Calculated properties

Task: estimate the TASK on r2SCAN geometries result for heavily Se-doped 4H-SiC (P6_3mc) with 6.25% substitution on the C sublattice (3.0×10²¹ cm⁻³) (periodically repeated neutral dopants, h site coordinated by 4 Si, r2SCAN lattice constants of the pristine host, site symmetry 3m, no SOC) (remark: not checked against measurements).
Answer: calculated band gap E_g of the undoped host 2.955 eV

Q: What does HSE06 on r2SCAN geometries give for the P-4m2 phase of Si3Ge in which lead substitutes for 4.17% of the silicon atoms (1.5×10²¹ dopants per cm³) (ordered alloy, charge-neutral dopants repeated periodically, Si_2Ge_2-coordinated site, cell at the pristine-host r2SCAN lattice, site symmetry mm2 (C2v), spin-orbit omitted) (remark: not checked against measurements)?
A: The calculated band gap E_g of the undoped host is 0.905 eV.

Task: estimate the LAK on r2SCAN geometries result for InP:Sc (F-43m, [Sc] = 1.2×10²¹ cm⁻³, 6.25% of the In sublattice) (periodic impurity array (q = 0), undoped r2SCAN+rVV10 latt. params., w/o SOC) (remark: not checked against measurements).
Answer: calculated band gap E_g of the undoped host 1.598 eV and calculated E_LUMO − E_HOMO of the doped cell over the sampled k-points 1.865 eV